- Ti<sub>5</sub>IrGa<sub>2</sub> intermetallic [I4/mmm, No. 139]: MACE-MPA-0 (machine-learned potential) formation energy -0.49 eV atom⁻¹
- KTaO<sub>2</sub> (potassium tantalum oxide) [P6<sub>3</sub>/mmc, No. 194]: RPA@r2SCAN (remark: doubtful: it includes the strain energy of another functional's geometry) formation energy -2.27 eV atom⁻¹
- NaLaIn₂Cl₆ [No. 146]: hybrid DFT (HSE06) formation energy -1.75 eV atom⁻¹
- Pb<sub>3</sub>Cd<sub>2</sub>S<sub>5</sub> (lead cadmium sulfide) [I4/mmm, No. 139]: optB88-vdW (remark: doubtful: it includes the strain energy of another functional's geometry) formation energy -0.68 eV atom⁻¹